{"compound": "PdNb2Te6", "space_group": "C2/m", "method": "optB88-vdW", "volume [Å³ per atom]": 29}
{"compound": "TiSiO4", "space_group": "Cmmm", "method": "r2SCAN", "volume [Å³ per atom]": 9}
{"compound": "SrIn5", "space_group": "P6/mmm", "method": "PET-OMAD-S (machine-learned potential)", "volume [Å³ per atom]": 27}
{"compound": "HgCd3S2Te2", "space_group": "P3m1", "method": "HSE06", "volume [Å³ per atom]": 30}